Task: estimate the BLYP+SOC result for SnPt$_2$La (space group R$\bar{3}$m) (remark: doubtful: it includes the strain energy of another functional's geometry).
Answer: formation energy from the elements -0.84 eV atom⁻¹

Q: What does r2SCAN+D3(BJ) give for LiC$_2$S$_2$ (space group C2/m)?
A: The formation energy from the elements is -0.19 eV atom⁻¹.

Task: estimate the DFT-LDA result for Zn2Sn (space group Fm-3m).
Answer: formation energy from the elements 0.17 eV atom⁻¹

Task: estimate the DFT (PBEsol) result for La$_6$AsP$_2$Sb$_3$ (space group C2/m).
Answer: formation energy from the elements -1.38 eV atom⁻¹

Q: What does DFT (PBEsol) give for Al$_4$PAs$_3$ (space group I$\bar{4}$2m)?
A: The formation energy from the elements is -0.47 eV atom⁻¹.

Q: What does r2SCAN+D3(BJ)-ATM give for TaBiSe$_4$ (space group I4$_1$/a)?
A: The formation energy from the elements is -0.44 eV atom⁻¹.

Q: What does DFT (PBEsol) give for Al$_3$Ru$_2$Ni (space group P$\bar{3}$m1)?
A: The formation energy from the elements is -0.71 eV atom⁻¹.

Task: estimate the r2SCAN meta-GGA result for CdGeN$_2$ (cadmium germanium nitride) (space group I$\bar{4}$m2).
Answer: formation energy from the elements 0.77 eV atom⁻¹

Q: What does r2SCAN+D3(BJ) give for RbBeBr3 (space group Cmc21) (remark: doubtful: it includes the strain energy of another functional's geometry)?
A: The formation energy from the elements is -1.69 eV atom⁻¹.

Task: estimate the SevenNet-0 (machine-learned potential) result for Ni$_2$PtFe (space group P4/mmm).
Answer: formation energy from the elements -0.06 eV atom⁻¹

Q: What does vdW-DF-cx give for W$_2$C$_3$ (space group P6$_3$/mmc)?
A: The formation energy from the elements is 0.44 eV atom⁻¹.

Task: estimate the r2SCAN meta-GGA result for NaLaAuBi (space group F-43m).
Answer: formation energy from the elements -0.80 eV atom⁻¹

Task: estimate the WC result for VWGe2Si2 (space group P4mm) (remark: doubtful: it includes the strain energy of another functional's geometry).
Answer: formation energy from the elements -0.28 eV atom⁻¹

Task: estimate the mBEEF result for Rb2PbCl6 (space group P-3m1).
Answer: formation energy from the elements -1.52 eV atom⁻¹
In experiments on Rb2PbCl6 (Fm-3m), the formation enthalpy is -1293 kJ/mol (single crystal, 298 K).

Q: What does revTPSS give for RuYRbH$_6$ (space group F$\bar{4}$3m)?
A: The formation energy from the elements is -0.28 eV atom⁻¹.

Task: estimate the PET-OMAD-S (machine-learned potential) result for MgGeN$_2$ (magnesium germanium nitride) (space group R$\bar{3}$m).
Answer: formation energy from the elements -0.52 eV atom⁻¹

Q: What does DFT (PBEsol) give for KCs$_3$Te$_2$ (space group P$\bar{4}$m2)?
A: The formation energy from the elements is -1.01 eV atom⁻¹.

Q: What does LDA+SOC give for Ca2PdGe (space group Amm2) (remark: doubtful: it includes the strain energy of another functional's geometry)?
A: The formation energy from the elements is -0.68 eV atom⁻¹.

Q: What does DFT (PBEsol) give for Cd$_2$Hg$_2$MgS$_5$ (space group Imm2)?
A: The formation energy from the elements is -0.62 eV atom⁻¹.

Task: estimate the r2SCAN+rVV10 result for Co$_7$Ag (space group P4/mmm).
Answer: formation energy from the elements 0.11 eV atom⁻¹

Task: estimate the SevenNet-0 (machine-learned potential) result for VHfSi$_2$C$_4$ (space group P3m1).
Answer: formation energy from the elements -0.16 eV atom⁻¹

Task: estimate the HSE06 hybrid DFT result for TiZrSi$_2$ (space group Pmn2$_1$) (remark: doubtful: it includes the strain energy of another functional's geometry).
Answer: formation energy from the elements -0.91 eV atom⁻¹

Q: What does MS1 give for RbCs$_3$Br$_4$ (space group Cmmm)?
A: The formation energy from the elements is -1.96 eV atom⁻¹.

Task: estimate the HSE06 hybrid DFT result for MoSiSb (space group I4mm) (remark: doubtful: it includes the strain energy of another functional's geometry).
Answer: formation energy from the elements 0.07 eV atom⁻¹